Ni2Ge3O8 (space group C2/m), (100) surface, 9.4 Å film
functional: HSE06
surface energy: 0.53 J/m²

Cs₂PbF₂Cl₂ (space group #139), (100) surface, film 12.2 angstroms in thickness
functional: MS-B86bl
remark: doubtful: it includes the strain energy of another functional's geometry
surface energy: 0.13 J/m²

MgIn₂Po₄ (space group #121), (101) surface, film 11.4 angstroms in thickness
functional: PBEsol
surface energy: 0.33 J/m²

GaAlSb2 (space group Pmn21), (100) surface, 8.7 Å film
functional: r²SCAN
surface energy: 0.53 J/m²

Zr4VCN4 (space group I4mm), (110) surface, 4.5 Å film
functional: r²SCAN
surface energy: 1.57 J/m²

Sb₂O₃ (space group #56), (001) surface, film 5.4 angstroms in thickness
functional: r²SCAN
surface energy: 0.72 J/m²

V₈Ru (space group #139), (101) surface, film 8.4 angstroms in thickness
functional: r²SCAN
surface energy: 2.98 J/m²

half-Heusler ZrNiBi, (110) surface, film 4.4 angstroms in thickness
functional: PBEsol
surface energy: 1.20 J/m²

VNi₃ (space group #59), (100) surface, film 4.0 angstroms in thickness
functional: PET-OMat-S (machine-learned potential)
surface energy: 2.28 J/m²

ordered Mg₀.₅Zn₂.₅Hf₂ (space group #123), (110) surface, film 4.6 angstroms in thickness
functional: PET-MAD-S 1.6 (machine-learned potential)
surface energy: 1.71 J/m²

Ti₃Mo₂ (space group #166), (0001) surface, film 13.7 angstroms in thickness
functional: HSE12s
remark: doubtful: it includes the strain energy of another functional's geometry
surface energy: 2.65 J/m²

MgNb2Ir2 (space group P4/mbm), (100) surface, 3.8 Å film
functional: r²SCAN
surface energy: 2.39 J/m²

Ca₃Pd₂ (space group #127), (100) surface, film 15.4 angstroms in thickness
functional: HISS
remark: doubtful: it includes the strain energy of another functional's geometry
surface energy: 0.75 J/m²

FrSnAs (space group #186), (10-10) surface, film 3.7 angstroms in thickness
functional: r²SCAN
surface energy: 0.35 J/m²

Fe₉Ge (space group #12), (010) surface, film 6.0 angstroms in thickness
functional: HSE06
remark: doubtful: it includes the strain energy of another functional's geometry
surface energy: 1.96 J/m²

Ba₃Cu₂O₅ (space group #71), (010) surface, film 6.1 angstroms in thickness
functional: HSE06
remark: doubtful: it includes the strain energy of another functional's geometry
surface energy: 0.68 J/m²

PtPd₄Cu₄ (space group #139), (110) surface, film 11.4 angstroms in thickness
functional: EAM (force field)
surface energy: 1.60 J/m²

ordered LaGa₀.₈Al₀.₂ (space group #123), (101) surface, film 10.9 angstroms in thickness
functional: r²SCAN
surface energy: 1.12 J/m²

TiHfCN (space group P4/mmm), (110) surface, 8.8 Å film
functional: BLYP
remark: doubtful: it includes the strain energy of another functional's geometry
surface energy: 1.08 J/m²

NaCl-type YSb, (001) surface, film 15.3 angstroms in thickness
functional: r2SCAN+rVV10
surface energy: 0.73 J/m²

hexagonal La₂O₂S, (11-20) surface, film 6.0 angstroms in thickness
functional: PBEsol
surface energy: 1.00 J/m²

CaMnRuSi₂ (space group #119), (100) surface, film 7.9 angstroms in thickness
functional: HISS
remark: doubtful: it includes the strain energy of another functional's geometry
surface energy: 1.59 J/m²

MnFeSi2 (space group P21), (100) surface, 13.3 Å film
functional: PET-OMat-S (machine-learned potential)
surface energy: 2.13 J/m²

YbFe₂Ge₂ (space group #139), (100) surface, film 7.7 angstroms in thickness
functional: HISS
remark: doubtful: it includes the strain energy of another functional's geometry
surface energy: 1.07 J/m²

Ag₂GeSSe₂ (space group #36), (100) surface, film 12.1 angstroms in thickness
functional: r2SCAN+D3(BJ)-ATM
surface energy: 0.23 J/m²

MgIn2Ga2 (space group P4/mbm), (100) surface, 7.2 Å film
functional: PBEsol
surface energy: 0.67 J/m²

Ta₂Mo₉ (space group #2), (100) surface, film 15.5 angstroms in thickness
functional: PET-MAD-S 1.6 (machine-learned potential)
surface energy: 3.28 J/m²

MgBe₂N₂ (space group #164), (10-11) surface, film 6.8 angstroms in thickness
functional: PBEsol
surface energy: 1.24 J/m²

ScRuNiZn (space group #216), (110) surface, film 4.3 angstroms in thickness
functional: HSE06
remark: doubtful: it includes the strain energy of another functional's geometry
surface energy: 1.58 J/m²

MnAu₂Zn (space group #225), (110) surface, film 6.6 angstroms in thickness
functional: PBEsol
surface energy: 1.18 J/m²

BaCaCdPAs (space group #36), (100) surface, film 8.7 angstroms in thickness
functional: r²SCAN
surface energy: 0.89 J/m²

La₃Pd₂Ag (space group #167), (11-20) surface, film 11.5 angstroms in thickness
functional: r²SCAN
surface energy: 0.87 J/m²